DFT results

formula, space group, system, theory, remark, result
calcium nickel nitride, "P4₂/mmc, no. 131", -, r²SCAN, not checked against measurements, Ca-s fraction of the projected DOS at the Fermi energy 3 %; Ca p-state weight in the summed PDOS at E_F 1 %; Ca d contribution to the projected density of states at the Fermi level 6 %; Ni p-state weight in the summed PDOS at E_F 3 %; Ni d contribution to the projected density of states at the Fermi level 55 %; N p-state weight in the summed PDOS at E_F 33 %
O-vacancy defect near the interface of an amorphous Al₂O₃ film on amorphous InGaZn₄O₇, -, "5.2 Å into the amorphous Al2O3 from interface 1, total charge +2, reaction: H in the O vacancy + H on a nearby anion → the vacancy + H2", HSE, "one path at one site in one model; an end point may not be fully relaxed; may include a change elsewhere in the stack; more than one step, with one saddle converged; the path dips below its end; the products have a lower arrangement; not checked against measurements", "back-reaction barrier, E_b,rev 0.22 eV"
beta-trisilicon tetranitride, -, "Hᵢ-Si_N, charge +1, spin 1/2, on the N site with 3 Si at a mean 1.74 Å, about Cs symmetry, nucleus: Si with 4 N at 1.70 to 1.83 Å, 4.62 Å from the atom with the most spin", HSE, this charge is never the stable one, spin-up minus spin-down electron count in the atom's Voronoi cell 0.008 electrons; s-projected spin magnetization within the atom's PAW sphere 0.002 electrons; atomic p spin population ρ_p (PAW sphere) 0.004 electrons; N_d↑ − N_d↓ in the atom's PAW sphere 0.001 electrons
Ir1 Si3 Y1, "I4mm, no. 107", r²SCAN geometry, LAK + Boltzmann transport with a constant relaxation time, the same calculation in r2SCAN missed its lab check on Hall coefficients for a constant mean free path, "295 K ordinary Hall coeff. (low field, B along a, − for electrons, + for holes) 0.877 ×10⁻¹⁰ m³/C; low-field ordinary Hall coefficient R_H at 295 K for B ∥ c 1.62 ×10⁻¹⁰ m³/C; direction-averaged initial slope dρ_H/dB of the ordinary Hall resistivity at 295 K (negative if electron-like) 1.12 ×10⁻¹⁰ m³/C"
the gas-phase dissociative electron attachment e⁻ + CuCp(CO) → Cu(CO) + Cp⁻, -, -, r2SCAN-D4//ωB97X-D3(BJ), not checked against measurements, thermodynamic energy threshold E_thr at 0 K 2.20 eV
gallium monoarsenide, "F-43m, no. 216", "Ge_As at the ESF on the (111) plane, q = -1, with respect to the same defect in the bulk on the polar fault's low-energy side", r2SCAN (VASP), not checked against measurements; uncertain by about 0.005 eV from the potential step across the fault, "site energy at 1.2 Å from the fault center toward the cation face (cubic stacking) 0.010 eV; segregation energy E_seg (negative if favourable) in locally hexagonal stacking, 2.0 Å from the fault centre on the anion-face side 0.016 eV; site energy at 4.5 Å from the fault center toward the cation face (hexagonal stacking) 0.017 eV; relative energy of the site in a cubic-stacked layer 5.3 Å from the fault centre towards the anion-terminated face 0.008 eV; relative energy of the site in a cubic-stacked layer 8.6 Å from the fault centre towards the anion-terminated face 0.000 eV"
Ru_4 cluster adsorbed on Cu(111), -, non-reacted adsorption configuration, RPBE, the same calculation in r2SCAN+rVV10 missed its lab check; its magnetic state differs between methods, energy of the heaped or upright form less the flat-lying form 1.77 eV
oxygen vacancy with incorporated nitrogen near the interface between amorphous SiO₂ and the amorphous InGaZnO₄ beneath it, -, "z = 0.7 Å into amorphous InGaZnO₄, with z = 0 at interface 2", TASK, one site in one model; the glass itself may hold the carrier; the same calculation in HSE06 missed its lab check, thermodynamic transition level ε(+2/+1) relative to the valence band maximum of amorphous InGaZnO₄ 0.13 eV; thermodynamic transition level ε(+1/-1) relative to the valence band maximum of amorphous InGaZnO₄ 0.77 eV